A (001) film of Pd2Ni (about 12 Å thick ({110} on the underlying cubic axes)) was studied in HSE06 hybrid DFT, where its net moment equals 0.61 μB per atom.
Within HSE03, the (11-20) surface of VSnO2 (R-3m) (4.6 Å film) is found to have a net moment of 0.47 μB per atom.